formula & space group & case & theory & remark & result \\
\hline
the reaction Ru(PF3)5(g) → Ru(s) + 5 PF3(g) & - & - & r²SCAN+rVV10//rev-vdW-DF2 & this method missed its lab check, putting depositions too far uphill & Gibbs free energy of reaction at 200 °C and 1 bar partial pressure of each gas 0.03 eV \\
titania (TiO$_{2}$) & I4$_{1}$/amd & cleavage on the (101) plane, anatase polymorph, O/O terminations, fracture plane between atomic planes 1.18 Å apart & DFT (r2SCAN) & on a k-mesh that may miss the band edges & computed energy gap E$_{g}$ with the separation across the cleavage plane rigidly increased by 1.05 Å 2.33 eV; computed energy gap E$_{g}$ with the separation across the cleavage plane rigidly increased by 1.4 Å 2.31 eV; computed energy gap E$_{g}$ with the separation across the cleavage plane rigidly increased by 1.9 Å 2.29 eV; computed energy gap E$_{g}$ with the separation across the cleavage plane rigidly increased by 2.6 Å 2.28 eV; computed energy gap E$_{g}$ with the separation across the cleavage plane rigidly increased by 3.6 Å 2.27 eV \\
GaN(0001), with three F for every four top Ga atoms & - & top Ga atom (originally bonded to 3 N and 3 F) carrying 2 Me2amd (the surface has 2 F fewer; Me2amd = N,N'-dimethylacetamidinate), 1.40 nm² cell & r²SCAN+rVV10 & a state may be metastable; the polar slab has an unscreened field & Bader atomic charge of Ga 1.96 e; overall QTAIM (Bader) charge of the ligands -0.91 e; outward atomic displacement of Ga 2.97 angstrom; shortest gallium–surface bond length 1.96 angstrom; number of remaining Ga–surface bonds 3 \\
(Be, Ge)-codoped w-AlN with Be on 4.17% and Ge on 4.17% of cation sites & - & zero pressure, single Al$_{44}$Be$_{2}$Ge$_{2}$N$_{48}$ SQS realization, uniform (no nucleation or domain walls) switching through the layered hexagonal structure & r²SCAN+rVV10 & not checked against measurements & polarisation switching barrier 247.2 meV per formula unit; relative energy of the reversed state (initial state = 0, dopants not redistributed) 0.5 meV per formula unit; ½ΔP on switching, c-axis component 136.2 μC/cm² \\
monoclinic zirconium dioxide & - & germanium–vacancy complex (Ge$_{Zr}$–V$_{O}$), charge +1, spin 1/2, on the O site with 3 Zr at a mean 2.09 Å, about C1 symmetry, nucleus: O with 1 Ge at 1.96 Å and 2 Zr at 2.09 to 2.11 Å, 1.96 Å from the atom with the most spin & DD-PBE0 on HSE06 geometries & this charge is never the stable one & ¹⁷O isotropic hyperfine coupling constant -56.7 MHz; electron–nuclear dipolar coupling constant T for ¹⁷O (A∥ = A$_{iso}$ + 2T) -17.6 MHz; nuclear quadrupole coupling constant of ¹⁷O -2.88 MHz; net unpaired spin inside the atomic Voronoi polyhedron 0.114 electrons \\
dehydrated amorphous SiO$_{2}$ surface exposing strained silicon atoms and bearing 1.4 free OH groups per square nanometer & - & N atom (bonded to 2 C and Ta; one of 3 alike) of intact adsorbed Ta(NMe2)5, areal coverage of 0.69 per square nanometer & HSE06 ΔSCF on r²SCAN+rVV10 geometries & not checked against measurements; one small patch, and a learned potential made the glass; the surface is metastable, as it has a lower form; at best metastable, as a reacted form is lower & nitrogen 1s core-level binding-energy shift relative to N bonded to 2 C and Ta in gaseous Ta[N(CH3)2]5, mean of 5 atoms of this kind 1.52 eV \\
MFM capacitor at 0 V (ferroelectric: tetragonal P4mm PbTiO$_{3}$ (001), both electrodes: Cr (001)) & - & 16 cation planes thick, ending in TiO2 below and PbO above, bcc Cr strained to fit the film, abrupt single-domain model & r²SCAN+rVV10 & not checked against measurements; carriers spilled into the film in r2SCAN+rVV10, so barriers and fields reflect a pinned band edge, not the interface & top-electrode bias that makes the up and down polarization states degenerate, to first order -0.48 V \\
(Zn, Ti)-codoped w-GaN with Zn on 16.7% and Ti on 16.7% of cation sites & - & (0001) layer under equibiaxial strain of +2%, one Ga$_{32}$Zn$_{8}$Ti$_{8}$N$_{48}$ special quasi-random cell, domain-wall-free polarity inversion through the h-BN-like layered structure & HSE06 on r²SCAN+rVV10 geometries & not checked against measurements & polarisation switching barrier 325.5 meV per formula unit \\
InP & F-43m & Ge on In's site at the In core of the perfect 60° dislocation, Burgers vector 1/2⟨110⟩, line along ⟨110⟩, glide plane (111), core structure: glide set, with a 5/7 ring and a single period, one defect per 16.7 Å of line & HSE06 on r²SCAN geometries & the same calculation in r2SCAN missed its lab check in Si; includes the potential of a charged line, which depends on the cell & binding energy to the dislocation (positive = attractive) at a Fermi level 0.24 eV above the VBM 0.51 eV; binding energy to the dislocation (positive = attractive) at a Fermi level 1.2 eV above the VBM 1.18 eV \\
Si(110) surface capped with one H per outermost atom and then modified by adding HF at an areal density of 4.8 nm⁻² & - & recoil ejection of F from the surface, F recoil perpendicular to and away from the surface, outermost site, 1 F–Si surface bond, cell area 1.25 nm², 0 K & r²SCAN molecular dynamics & this method missed its lab check on differences between elements' cohesive energies & minimum recoil kinetic energy needed to escape the surface 8.13 eV; ratio of the recoil energy threshold to the removal energy with atoms held fixed 1.21 \\
SiHCl2 adsorbed on Ru/Si-terminated CsCl-type RuSi(110) precovered with 2.1 tmm per nm² & - & 0.97 nm² cell, tmm: trimethylenemethane & RPBE//rev-vdW-DF2 & the same calculation in rev-vdW-DF2 missed its lab check on clean surfaces & E$_{form}$ (ref. HCl(g), SiH$_{4}$(g), H$_{2}$(g)) -1.92 eV; E$_{ads}$ − E$_{ads}$(clean surface), positive if weaker 0.24 eV \\
MoN & Pnma & Br migration by the interstitial mechanism, at rest Br takes a site of N and pushes that atom out, in the fastest direction, along [010], under 1 bar of Br2, as if the solution stayed dilute and no compound formed & RPBE + harmonic transition-state theory on rescaled r²SCAN geometries and vibrations & not checked against measurements; the defect's cell may have distorted, which slightly raises its energy; the small cell strains the interstitial, raising its energy; the small cell strains the saddle, raising its energy; the barrier along one axis is at rougher settings; one hop wasn't confirmed by a DFT saddle, so a barrier may be higher; a lower path may have been missed & log10 P (permeability in atoms/m/s, T = 100 °C) -152.7; log10 P (permeability in atoms/m/s, T = 400 °C) -77.2; log10 P (permeability in atoms/m/s, T = 800 °C) -42.1 \\
Pca2₁ HfO$_{2}$ with 3.12% Y on cation sites and 1.56% F on anion sites & - & fully relaxed, one Hf$_{31}$YO$_{63}$F special quasirandom structure (SQS), single-domain, x_1 along the long axis and x_3 along P, with P referenced to fluorite & hybrid DFT (HSE06) & not checked against measurements & e33 -1.27 C m⁻²; e31 -1.82 C m⁻²; e32 -1.39 C m⁻²; e15 -0.31 C m⁻²; e24 0.53 C m⁻² \\
initially clean monoclinic WO$_{3}$(001) with 2.8 HBr per nm² adsorbed & - & 1.08 nm² supercell & r²SCAN+rVV10 & from a provisional projection & mean Br-W ICOHP for added Br bonded to 1 W -3.67 eV; mean Br-W bond order (ICOBI) for added Br bonded to 1 W 0.69 \\
lone Pd adatom at a square-microfaceted A step on Au(111) & - & - & transition-state theory on RPBE with r²SCAN+rVV10's prefactor & the same calculation in r2SCAN+rVV10 missed its lab check on barriers & jump rate per path over the step edge to the lower terrace at 25 °C 63000 s⁻¹; jump rate per path over the step edge to the lower terrace at 100 °C 2.1e+06 s⁻¹; jump rate per path over the step edge to the lower terrace at 250 °C 1.1e+08 s⁻¹; jump rate per path over the step edge to the lower terrace at 400 °C 1e+09 s⁻¹ \\
orthorhombic Hf$_{0.5}$Zr$_{0.5}$O$_{2}$(100) film on an amorphous SiO$_{2}$ substrate & - & O atom (bonded to 1 O at 1.46 Å, 2 Hf at 2.10 to 2.29 Å and 1 Zr at 2.21 Å; 2.5 Å from the defect's centre; 2.1 Å into the orthorhombic Hf0.5Zr0.5O2 from the interface) at an O vacancy with added 2 F (charge +2; 0.3 Å into the orthorhombic Hf0.5Zr0.5O2 from the interface) in a stack & HSE06 ΔSCF & atoms' shifts narrowly missed their lab check; one small model of the interface; the alloy is an ordered stand-in; the defect has rebonded away from its first site & XPS binding-energy shift of O 1s from the same atom's defect-free value 3.41 eV \\
clean Pt(111) & - & ordered monolayer of the carboxylic acid C11H5F17O2 (R-COOH → RCOO* + ½ H2, R = 1H,1H,2H,2H-perfluorodecyl), surface density 3 molecules per nm², 1 in each cell & rev-vdW-DF2 & not checked against measurements & SAM formation energy per molecule vs the unfunctionalized surface and gas-phase precursor (negative if exothermic) -0.91 eV; reaction energy per unit area relative to the uncoated surface and gas-phase molecules (negative = favorable) -2.7 eV/nm²; work function of the bare surface 5.98 eV \\
buckled-dimer Si$_{0.5}$Ge$_{0.5}$(100)p(2×2) surface without adsorbates & - & Cl atom (bonded to Si; Cl-Si 2.11 Å; one of 4 alike) of intact adsorbed Si2Cl6, areal coverage of 0.82 per square nanometer & r²SCAN ΔSCF on r²SCAN+rVV10 geometries & its lab check passed, but had no case like this; one random arrangement of the alloy; at best metastable, as a reacted form is lower & Cl 2p3/2 core-level binding energy (CLBE, from the surface's pre-adsorption vacuum level, aligned to one measured peak) 204.02 eV \\
isolated-molecule (gas-phase) reaction Al(CH$_{3}$CH(CH$_{3}$)O)(CH$_{3}$)$_{2}$ + HBr → Al(CH$_{3}$CH(CH$_{3}$)O)(CH$_{3}$)Br + CH$_{4}$ & - & - & transition-state theory with Eckart tunneling on ωB97M-V//ωB97X-D3(BJ) & this method missed its lab check on rates & log10 of the bimolecular rate constant in cm³/(molecule·s) at 100 °C (high-pressure limit) -15.6; log10 of the bimolecular rate constant in cm³/(molecule·s) at 200 °C (high-pressure limit) -15.2; log10 of the bimolecular rate constant in cm³/(molecule·s) at 300 °C (high-pressure limit) -14.9; log10 of the bimolecular rate constant in cm³/(molecule·s) at 400 °C (high-pressure limit) -14.7 \\
indium- and phosphorus-doped TiO$_{2}$ anatase (1 In and 1 P in place of titanium in 16 formula units) & - & lowest-energy configuration found, zero stress, space group Pm & DFT (PBEsol) & not checked against measurements & ω$_{min}$ of the optical phonons at Γ (48-atom cell, nonanalytic term excluded) 34 cm-1; highest zone-centre optical phonon frequency in the 48-atom cell without LO-TO splitting 985 cm-1 \\
non-crystalline In-Ga oxide of metal composition In:Ga = 1:5 & - & H atom (neighbours Ga at 1.55 Å (which has 3 O); nearest O at 2.79 and 2.81 Å) at an O vacancy holding one H (charge +1; as H on metal; the missing O was bonded to 3 Ga; nearest metals Ga at 1.9 Å, Ga at 2.1 Å, Ga at 2.4 Å, Ga at 3.4 Å and Ga at 3.6 Å) & HSE06 on r²SCAN geometries & such values missed their lab check, which had only other elements; a learned potential made the glass; includes a lasting rearrangement of the glass & electric quadrupole coupling constant C_Q of the ²H nucleus 0.084 MHz; electric field gradient asymmetry parameter 0.05 \\
cubic gallium(III) arsenide & - & platinum interstitial, charge-neutral & r²SCAN + T-matrix & not checked against measurements; rough, as an atom is too loosely held to be harmonic & first (lowest) phonon-scattering resonance frequency, from phase shifts, whether sharp or broad 0.52 THz \\
N interstitial near the amorphous Al$_{2}$O$_{3}$/amorphous InGaZn$_{4}$O$_{7}$ interface & - & 1.7 Å into the amorphous InGaZn4O7 from interface 1, bonded to 1 Al + 2 O at charge +3, bonded to 1 O + 3 Zn at charge -1, Fermi level at the VBM of amorphous InGaZn4O7, against N2 molecules & hybrid DFT (HSE06) & one site in one model; its depth differs with its charge; not checked against measurements & defect formation energy in charge state +1 1.73 eV \\
cadmium sulphide (CdS) & P6$_{3}$mc & wurtzite-type, stretched along [2$\bar{1}$$\bar{1}$0] with transverse and shear stresses relaxed to zero & DFT (r2SCAN) & - & ΔV/V$_{0}$ at 15% tensile strain 0.0 %; ΔV/V$_{0}$ at 15.6% tensile strain -0.3 %; ΔV/V$_{0}$ at 16.2% tensile strain -0.5 %; ΔV/V$_{0}$ at 17.5% tensile strain -1.1 %; ΔV/V$_{0}$ at 19.1% tensile strain -2.1 %; ΔV/V$_{0}$ at 19.5% tensile strain -2.6 % \\